Calculated properties

With HSE06 on r2SCAN geometries, we obtain for an O atom (bonded to 2 In and 2 Zn; 3.08 Å from the defect) at an O vacancy (charge 0; the missing O was bonded to 1 In and 3 Zn; nearest metals In at 1.9 Å, Zn at 2.0 Å, Zn at 2.3 Å, Zn at 2.4 Å and In at 2.9 Å) in amorphous indium zinc oxide with an atomic In:Zn ratio of 1:1 (remark: such values missed their lab check; a learned potential made the glass; it may ionize in a larger cell) a ¹⁷O NMR quadrupolar coupling parameter C_Q of 3.13 MHz. Calculations on an O atom (bonded to 1 Ga and 2 Zn; to 1 Ga and 3 Zn without the defect; 3.89 Å from the defect) at interstitial H (charge -1; as a hydroxyl; nearest metals Zn at 2.4 Å, Zn at 2.5 Å, Ga at 2.6 Å, Ga at 2.7 Å and Zn at 2.7 Å) in amorphous Ga-Zn oxide (Ga:Zn = 1:1) with HSE06 on r2SCAN geometries (remark: such values missed their lab check; a learned potential made the glass; metals trap two of the electrons; includes a lasting rearrangement of the glass) yield a ¹⁷O NMR quadrupolar coupling parameter C_Q of 4.56 MHz. Calculations on an O atom (bonded to 3 Ga; 3.20 Å from the defect) at an O vacancy with one H 3.0 Å away (charge -1; as H on metal; the missing O was bonded to 3 Ga; the metals nearest to the vacant site are Ga at 1.4 Å, Ga at 1.7 Å, Ga at 2.2 Å, Ga at 3.5 Å and Ga at 3.5 Å) in amorphous In-Ga oxide (In:Ga = 1:5) with LAK on r2SCAN geometries (remark: such values missed their lab check; a learned potential made the glass; metals trap two of the electrons, and in HSE06 such forms are almost never as stable as charge +1; includes a lasting rearrangement of the glass) yield a ¹⁷O NMR quadrupolar coupling parameter C_Q of 3.98 MHz. With LAK on r2SCAN geometries, we obtain for an O atom (bonded to 1 In and 2 Ga; 3.11 Å from the defect) at an O vacancy holding one H (charge +1; as H on metal; the missing O was bonded to 3 Ga; nearest metals Ga at 1.6 Å, Ga at 2.8 Å, Ga at 2.9 Å, In at 3.1 Å and Ga at 3.5 Å) in amorphous indium gallium oxide with an atomic In:Ga ratio of 1:2 (remark: such values missed their lab check; a learned potential made the glass) a ¹⁷O NMR quadrupolar coupling parameter C_Q of 5.87 MHz. Calculations on an O atom (bonded to 4 In; 3.57 Å from the defect) at an O vacancy with one H 2.6 Å away (charge -1; as H on metal; the missing O was bonded to 3 In; the metals nearest to the vacant site are In at 1.9 Å, In at 2.2 Å, In at 2.3 Å, In at 2.9 Å and Zn at 3.2 Å) in a-InGaZnO (In:Ga:Zn = 10:1:1) with r2SCAN (remark: such values missed their lab check; a learned potential made the glass; it may ionize in a larger cell; metals trap two of the electrons, and in HSE06 such forms are almost never as stable as charge +1) yield a ¹⁷O NMR quadrupolar coupling parameter C_Q of 1.23 MHz and an EFG tensor asymmetry of 0.24. Calculations on an O atom (bonded to 1 In and 2 Ga; 3.92 Å from the defect) at an O vacancy with one H 3.0 Å away (charge -1; as H on metal; the missing O was bonded to 2 In and 1 Zn; the metals nearest to the vacant site are In at 1.4 Å, In at 2.4 Å, Zn at 2.6 Å, Ga at 3.1 Å and In at 3.7 Å) in low-density a-InGaZnO4 model with ρ = 4.75 g·cm⁻³ with r2SCAN (remark: such values missed their lab check; a learned potential made the glass; metals trap two of the electrons, and in HSE06 such forms are almost never as stable as charge +1) yield a ¹⁷O NMR quadrupolar coupling parameter C_Q of 5.47 MHz and an EFG tensor asymmetry of 0.56. Calculations on an O atom (bonded to 1 In, 2 Ga and 1 Zn; 3.41 Å from the defect) at an O vacancy (charge 0; the missing O was bonded to 1 In and 2 Ga; nearest metals Ga at 1.6 Å, In at 1.9 Å, Ga at 2.4 Å, Zn at 2.8 Å and In at 3.6 Å) in a-InGaZnO (In:Ga:Zn = 1:2:1) with HSE06 on r2SCAN geometries (remark: such values missed their lab check; a learned potential made the glass) yield a ¹⁷O NMR quadrupolar coupling parameter C_Q of -2.85 MHz. With HSE06 on r2SCAN geometries, we obtain for an O atom (neighbours Zn at 1.94 Å (which has 4 O), Zn at 1.96 Å (4 O), Zn at 2.01 Å (4 O), Zn at 2.01 Å (3 O); 2.4 Å from the defect) at an O vacancy (charge 0; the missing O was bonded to 2 In and 1 Zn; nearest metals Zn at 1.2 Å, In at 1.9 Å, In at 2.1 Å, Zn at 3.2 Å and Zn at 3.4 Å) in amorphous indium zinc oxide with an atomic In:Zn ratio of 1:3 (remark: such values missed their lab check; a learned potential made the glass) a ¹⁷O NMR quadrupolar coupling parameter C_Q of -1.26 MHz and an EFG tensor asymmetry of 0.82. Calculations on an O atom (bonded to 3 In and 1 Ga at 1.98 to 2.48 Å) in amorphous indium gallium oxide with an atomic In:Ga ratio of 3:1 (defect-free, quenched sample 7) with HSE06 on r2SCAN geometries (remark: such values missed their lab check; a learned potential made the glass) yield a ¹⁷O NMR quadrupolar coupling parameter C_Q of -4.41 MHz. With r2SCAN, we obtain for an O atom (bonded to 1 In, 2 Ga and 1 Zn at 1.83 to 2.33 Å) in amorphous In-Ga-Zn oxide (In:Ga:Zn = 1:3:2) (defect-free, quenched sample 8) (remark: such values missed their lab check; a learned potential made the glass) a ¹⁷O NMR quadrupolar coupling parameter C_Q of 2.10 MHz and an EFG tensor asymmetry of 0.29. Calculations on an O atom (bonded to 1 In and 3 Zn at 1.96 to 2.24 Å) in amorphous indium zinc oxide with an atomic In:Zn ratio of 1:5 (defect-free, quenched sample 6) with r2SCAN (remark: such values missed their lab check; a learned potential made the glass) yield a ¹⁷O NMR quadrupolar coupling parameter C_Q of 3.53 MHz and an EFG tensor asymmetry of 0.43. Calculations on an O atom (bonded to 2 Ga and 2 Zn; 3.10 Å from the defect) at interstitial H (charge -1; as H on metal; nearest metals Zn at 1.6 Å, Zn at 2.0 Å, Zn at 2.4 Å, Ga at 2.5 Å and Ga at 2.9 Å) in amorphous gallium zinc oxide with an atomic Ga:Zn ratio of 1:2 with LAK on r2SCAN geometries (remark: such values missed their lab check; a learned potential made the glass; usually not the lowest form at this charge; includes a lasting rearrangement of the glass) yield a ¹⁷O NMR quadrupolar coupling parameter C_Q of -2.93 MHz.